Task: estimate the PBEsol at r2SCAN's lattice result for C_N–Vac_B in c-BN (charge state -1, approximately C_3v symmetry).
Answer: average C–B bond length over 3 bonds to the defect C 1.554 Å